Calculated properties

Compound, Space group, Functional, Theoretical direct gap Eg^dir [eV]
Ca3MgS4, R-3m, HSE06, 4.31